Q: What does HSE give for Nb on Ge's site in diamond-cubic Ge (space group Fd-3m)?
A: The nearest-neighbour distance d$_{NN}$ of Nb (neighbour: Ge), charge -2 is 2.72 Å and the Nb off-site displacement, q = -2 is 1.21 Å.